DFT results

amorphous silicon tantalum oxynitride (Ta/(Si+Ta) = 0.39, N/(N+O) = 0.34) by r2SCAN (remark: a learned potential made the glass) -> formation energy -2.178 eV/atom
a-Hf0.53Si0.4Zr0.07O2 by r2SCAN with HSE06's shift (remark: a learned potential made the glass) -> calculated Tauc gap 5.69 eV, refractive index at 633 nm 1.879
amorphous Ta60Al34Zr6 oxide by r2SCAN (remark: a learned potential made the glass) -> static dielectric constant 13.9
a-As0.3S0.26Ge0.24Se0.2 by r2SCAN+rVV10 (remark: a learned potential made the glass) -> density 3.927 g/cm³, Young's modulus 22.1 GPa, mean coordination 2.77, mean bond length 2.374 Å, formation energy -0.110 eV/atom